Simulation summary

CsLuO2 [R-3m, rhombohedral] was studied in DFT (r2SCAN), where its calculated energy band gap equals 2.72 eV.
Within an optimally tuned hybrid with spin-orbit coupling, cubic rubidium tantalate is found to have a calculated energy band gap of 3.76 eV.
Within hybrid DFT (HSE06), Sr3LaP3 [Pm-3m, cubic] is found to have a calculated energy band gap of 0.00 eV.
Cu2MnSiSe4 [Pmn21] was studied in DFT (r2SCAN), where its calculated energy band gap equals 1.28 eV.
V2Os [I4/mmm, tetragonal] was studied in r²SCAN+rVV10, where its calculated energy band gap equals 0.00 eV.
Ba2ZrO3(TeO3) [R3, rhombohedral] was studied in hybrid DFT (HSE06), where its calculated energy band gap equals 3.64 eV.
Within hybrid DFT (HSE06), LiNbRhGa [F-43m, cubic] is found to have a calculated energy band gap of 0.98 eV.
CsBa2Ta3O10 [Amm2, orthorhombic] was studied in hybrid DFT (HSE06), where its calculated energy band gap equals 3.23 eV.